Simulation summary

PBEsol run on CsYbI₃ (Pnma) finished: cell volume per atom = 43.4 Å3/atom
r²SCAN run on Ga₂SnTe (I-42d), (110) surface, 10.9 Å thick film finished: average nearest-neighbor distance = 2.657 Å, film thickness t from the outermost nuclear positions = 9.733 Å, minimum interatomic distance = 2.615 Å